First-principles data

Formula  Symmetry  System  Functional  Remark  Density of states within about 0.4 eV of the Fermi level [states/eV per atom]
Pt$_{3}$In  C2/m  neutral N$_{\mathrm{i}}$ center, 32-atom cell  DFT-HSE06  -  0.391
Ti2Sn  P63/mmc  Pd substituting for Sn, 8.33% Pd  HSE12  -  0.443
Y$_{5}$In$_{3}$  C2/c  Zr$_{\mathrm{Y}}$ center (6-fold site), 1 in 20  DFT-HSE06  doubtful: the average over energy may be far from the value at the Fermi level itself, and can even change the other way  0.610
Sr2MgAu4Ge3  P-4m2  -  DFT (LDA)  -  0.403
TiPt6Ga  P4/mmm  -  DFT-HSE06  -  0.389
φ-AgIn2  I4/mcm  Ir substituting for Ag, 1 in 8  DFT-PBEsol  -  0.388
HfPd$_{2}$In  P4/mmm  Al$_{\mathrm{In}}$ center, under +1.6% of biaxial strain in the (001) plane (on the ordered crystal's own axes), 1 in 8  DFT-r2SCAN  -  0.473
Sc$_{8}$As$_{3}$Se$_{4}$  C2/m  S$_{\mathrm{Se}}$ center (site 1 of 3), 12.5% S  HSE12s  -  0.367